Calculated properties

We ran PBEsol ΔSCF on r²SCAN+rVV10 geometries on a C atom (in C7H8OSi; bonded to 2 C and Si) of the adsorbed product of the step O-H* + O-SiPh(OMe)2* → (O)2SiPh(OMe)* + MeOH (earlier: SiPh(OMe)3 binds at O-H and loses OMe as MeOH) on amorphous SiO2 with a surface OH density of 4.1 nm⁻² (areal coverage of 0.69 per square nanometer) (remark: not checked against measurements; one small patch, and a learned potential made the glass; the surface is metastable, as it has a lower form; the product may have lower forms) and found that its core-level C 1s binding-energy shift (relative to C bonded to 2 C and Si in gaseous SiPh(OMe)3) is 0.28 eV.
When a C atom (bonded to H, 2 C and Co; one of 5 alike) of intact adsorbed CoCp(CO)2 on surface-hydroxylated m-HfO2(-111) (2.3 OH_t and 2.3 OH_br per nm²) (areal coverage of 0.76 per square nanometer) is calculated with r²SCAN ΔSCF on r²SCAN+rVV10 geometries (remark: not checked against measurements; a bond of the surface opens; less sure, as electrons probably drifted into a level that the hole pulls down), the core-level C 1s binding-energy shift (relative to C bonded to H, 2 C and Co in gaseous CoCp(CO)2) is -1.11 eV and the final-state (screening) part of the C 1s shift (relative to C bonded to H, 2 C and Co in gaseous CoCp(CO)2) is -1.17 eV.